Calculated properties

Q: What does TASK give for V_Ga near the Al2O3/(110)-oriented In0.5Ga0.5As interface (interface 1, upper (110) surface of In0.5Ga0.5As adjoining Al2O3: site 1.0 Å within In0.5Ga0.5As, bonded to 3 As + 1 O) (remark: one site in one model; shallow levels aren't counted; the defect moves or rebonds away from this site; includes a wider rearrangement of the stack)?
A: The thermodynamically stable charge state for EF at the In0.5Ga0.5As valence band maximum is 1 e and the stable charge q at the In0.5Ga0.5As conduction-band edge Fermi level position is -1 e.

Task: estimate the rev-vdW-DF2//r2SCAN+rVV10 result for the reaction O-HfCl3* + AcOH → O-HfCl2(OAc)* + HCl (co-reactant's ligand exchange; following O-H* + HfCl4 → O-HfCl3* + HCl; the grafted Hf is bonded to one O and one OH of the surface) on α-cristobalite SiO2(101) with single silanols (one OH per surface Si) at 4.9 per nm² (periodic surface cell, 1.63 nm²) (remark: not checked against measurements).
Answer: E_ads of the unreacted molecule (negative = bound) -1.17 eV and E_rxn (separated products vs. separated reactants) -0.31 eV

Q: What does rev-vdW-DF2 give for BHN(C(CH3)(NCH3))(CH3)(ads) on Ru(10-11) (remark: some starts fell apart, so it may be short-lived)?
A: The sum of net atomic Bader charges over the adsorbate is -0.55 e, the change in work function due to adsorption of one adsorbate per 0.93 nm² is -1.25 eV and the wavenumber of the stiffest harmonic adsorbate mode is 3030 cm-1.

Task: estimate the r2SCAN+rVV10 result for the AbBcBbA BcCaCcB to AbBcBbA CaAbAaC sliding transition of a parallel WSi2N4 bilayer (-4% in-plane biaxial strain, sites labeled bottom to top, uppercase for anions and lowercase for cations) (remark: not checked against measurements).
Answer: shear domain wall energy (Frenkel-Kontorova model) 1.574 eV/nm, line energy of a tensile domain wall in the Frenkel-Kontorova model 2.731 eV/nm and domain wall (DW) width (tensile type, Frenkel-Kontorova estimate) 14.72 nm

Q: What does LDA on r2SCAN+rVV10 geometries give for an isolated slab with 6 metal-atom layers built from bulk ferroelectric Pca21 ZrO2 in the (010) orientation (2 La_Zr (2nd cation layer) + 1 V_O per 2×1 cell, cell area 54 Å², clean slab, polar axis ∥ [001]) (remark: the same calculation in r2SCAN+rVV10 missed its lab check; the doped film is only metastable with the dopants in the middle)?
A: The dopant segregation energy (mid-film reference, negative when segregation is favored) is -0.032 eV per La.

Task: estimate the r2SCAN ΔSCF on r2SCAN+rVV10 geometries result for a surface As atom (bonded to 3 Ga, and to Al of the adsorbate; 0.2 Å below the adsorbate-free surface's top heavy atom) beside intact adsorbed AlMe2(OiPr) on bare GaAs(110) (coverage 0.74 per nm²) (remark: its lab check passed, but had no case like this; its calibration, in a metal, may not carry over).
Answer: As 3d5/2 binding energy (referenced to the vacuum level of the adsorbate-free surface, calibrated to one measured line) 45.82 eV

Task: estimate the transition-state theory with Eckart tunneling on PW6B95-D3(BJ)//ωB97X-D3(BJ) result for HfCl4 + PH3 → Hf(PH2)Cl3 + HCl (gas-phase protonolysis) (remark: the same calculation in ωB97M-V missed its lab check on rates).
Answer: common logarithm of the high-pressure limiting rate coefficient in cm³ molecule⁻¹ s⁻¹ at 100 °C -33.1, common logarithm of the high-pressure limiting rate coefficient in cm³ molecule⁻¹ s⁻¹ at 200 °C -28.7, common logarithm of the high-pressure limiting rate coefficient in cm³ molecule⁻¹ s⁻¹ at 300 °C -25.8 and common logarithm of the high-pressure limiting rate coefficient in cm³ molecule⁻¹ s⁻¹ at 400 °C -23.8

Q: What does DLPNO-CCSD(T)/CBS//B3LYP-D4 plus ωB97M-V/SMD solvation give for the aqueous-phase reaction of Al(OH)2(OAlCl2(H2O))(H2O) with H2O to give AlCl2(OH)(H2O) and Al(OH)3(H2O) (purely implicit solvation in pure water, undissociated molecules at 1 M) (remark: checked against only a few measurements)?
A: The reaction Gibbs energy ΔrG at 25 °C is 37.1 kJ mol⁻¹.